DFT results

crystal, symmetry, case, method, remark, result
MoIr2Co, I4/mmm, "neutral Ir-on-Mo antisite, 32-atom cell, from the pure elements", GGA-PBEsol, -, defect formation energy 0.86 eV
Rh2Cu2Zn3, R-3m, "(0001) surface, 6.0 Å film", LDA, doubtful: it includes the strain energy of another functional's geometry, surface energy 2.19 J/m2
In₃GaP₂Sb₂, R3m, -, r2SCAN+SOC, -, density of states within about 0.4 eV of the Fermi level 0.030 states/eV per atom
La₂Rh₃AuSb₄, P4̄m2, -, GGA-PBEsol, -, density of states within about 0.4 eV of the Fermi level 0.490 states/eV per atom
Ta₃Nb₃Pd₂, R32, -, optB88-vdW, -, calculated band gap 0.00 eV
IrRhNi₂Al₄, P4/mmm, "(110) slab, 8.3 Å thick", N12, doubtful, density of states within about 0.2 eV of the Fermi level 0.465 states/eV per atom
CdHg4Te5, I-4m2, "(100) surface, 4.6 Å film", GGA-PBEsol, -, ionization energy 5.07 eV
Fe₂Pd₆Au, Fmmm, -, EAM (force field), -, lowest optical phonon at the zone centre (negative if imaginary) 86.93 cm⁻¹
Ba₃O₂, I4₁md, "(110) slab, 10.9 Å thick", TM, doubtful: it includes the strain energy of another functional's geometry, surface energy 0.30 J/m2
Ag₅Al₃, R3m, "substitutional lithium impurity at the silver site (Li_Ag) (site 4 of 5), 1/20 substitution", MS1, doubtful: it includes the strain energy of another functional's geometry, substitution energy -0.40 eV
BaAg2GeS4, I222, "(010) surface, 10.3 Å film", PBEsol+D3(BJ), -, ionization energy 5.30 eV
IrPdSi₂, P2₁/m, -, optB88-vdW, -, density of states within about 0.2 eV of the Fermi level 0.251 states/eV per atom
vacancy-ordered double perovskite rubidium hexachlorozirconate, -, "(111) slab, 5.8 Å thick", HSE, -, calculated band gap 5.15 eV
Pd₆NiIn₅, Immm, "(001) slab, 19.4 Å thick", BEEF-vdW, -, work function 4.54 eV
Pd₅Au₂Ag, Pbam, -, r²SCAN, -, density of states within about 0.4 eV of the Fermi level 1.005 states/eV per atom
MnIr₂Al₄, -, "(0001)-oriented film, thickness ≈ 13 Å, indices referred to the ordered cell, Ga substituted for the outermost Al", HSE03, -, calculated band gap 0.00 eV